[DFT (r2SCAN)] In₃C₂ (P1̄, triclinic): theoretical density = 6.00 g/cm^3, density of states at the Fermi level = 0.27 per eV per atom
[DFT (r2SCAN)] Ag2ScAlO4 (P2/m): volume per atom = 12 Å^3/atom
[r2SCAN+rVV10] Hf₃S₅ (I4₁/a, tetragonal): theoretical density = 7.05 g/cm^3, energy relative to the most stable decomposition products = 11 meV atom⁻¹, E_coh = 6.22 eV atom⁻¹, density of states at the Fermi level = 0.39 per eV per atom
[r2SCANh] Ca₂SiS₄ (Pnma, orthorhombic): volume per atom = 25 Å^3/atom
[r2SCAN+rVV10] NiMo₃Te₄ (P1, triclinic): compression modulus = 61 GPa
[r2SCAN+rVV10] Cu3PdSbSe5 (P21/m): formation enthalpy = -0.2 eV atom⁻¹
[DFT (r2SCAN)] Co₂PdBi₂ (I4/mmm, tetragonal): net magnetic moment μ = 0.7 Bohr magnetons per atom
[vdW-DF-cx] GeTe (R3m, rhombohedral): net magnetic moment μ = 0.0 Bohr magnetons per atom
[r2SCAN+U] Mn3(AsO4)(OH)4 (Pnma): compression modulus = 66 GPa
[diffusion Monte Carlo on cohesion (with LDA's fixed nodes, against r2SCAN)] CsRb2As (Fm-3m): cohesive energy correction ΔE_coh from diffusion quantum Monte Carlo = 0.08 eV atom⁻¹
[DFT (r2SCAN)] Si₃N₄ (P3̄m1, trigonal): formation enthalpy = -1.2 eV atom⁻¹ [experiment: Si3N4 (phase not stated): formation enthalpy -787.8 kJ/mol (298.15 K)]
[DFT (r2SCAN)] Ba₃NiTe₄ (I4̄m2, tetragonal): theoretical density = 5.43 g/cm^3, energy relative to the most stable decomposition products = 45 meV atom⁻¹, E_coh = 4.08 eV atom⁻¹, density of states at the Fermi level = 0.16 per eV per atom